| Crystal | Symmetry | System | Functional | Remark | Net spin moment of the cell [μB] | Largest spin moment on one atom [μB] |
|---|---|---|---|---|---|---|
| triclinic ordered In0.4Ga0.6Sb | P1 | neutral In vacancy (V_In) (site 1 of 2), 30-atom simulation cell | HSE03 | doubtful | 0.102 | 0.015 |
| 3R-CuRhO2 | - | Ni on the Cu site (Ni_Cu), 1 out of 7 | DFT (PBE) | - | 1 | 0.528 |
| hexagonal LiBa3Ru2O9 | P63/mmc | Mo on the Ru site (Mo_Ru), 1 out of 4 | HSE06 hybrid DFT | not the ground state | 8 | 1.424 |
| trigonal Ti2Sn3S5Se5 | P3m1 | Sb on the Sn site (Sb_Sn) (site 3 of 3), doped with 16.7% antimony | PBE+D3(BJ) | doubtful | 0.282 | 0.069 |
| monoclinic ordered Cd0.8Zn0.2S0.6Se0.4 | Cm | As on the S site (As_S) (site 1 of 3), 1 out of 9 | r2SCAN meta-GGA | doubtful: the moment doesn't fit the electron count, so bands are partly filled on this k-mesh | 0.557 | 0.161 |
| tetragonal ordered SrZr0.5Ti0.5O3 | I4/m | N on the O site (N_O) (6-fold site), 1 out of 18 | vdW-DF-C09 | - | 1 | 0.590 |
| ZrS2 | - | neutral Zr vacancy (V_Zr) in a sheet, in-plane strain ε_xx = ε_yy = -0.75%, 36 atoms per cell | DFT-LDA | doubtful: the moment doesn't fit the electron count, so bands are partly filled on this k-mesh | 3 | 0.460 |
| monoclinic ordered Sn0.5Ge0.5Si2N4 | Pm | neutral Si vacancy (V_Si) (site 4 of 4), 28-atom simulation cell | PW91 | - | 4 | 0.366 |
| NiBi2TiS6 | R3 | Hg substituting for Bi (site 2 of 2), 1 in 8 | DFT (PBEsol) | not the ground state | 6.952 | 1.043 |
| alpha-CsCl | Pm-3m | neutral Cs interstitial (Cs_i), 32-atom simulation cell | DFT (PBEsol) | - | 1 | 0.076 |
| orthorhombic LiAlBr4 | Cmmm | neutral Al vacancy (V_Al), 48-atom simulation cell | revPBE | doubtful: the moment doesn't fit the electron count, so bands are partly filled on this k-mesh | 2.685 | 0.276 |
| trigonal ordered W0.5Mo0.5SeS | P3m1 | Br on the S site (Br_S) (site 2 of 4), 1 out of 12 | PBEsol0 | doubtful | 1 | 0.208 |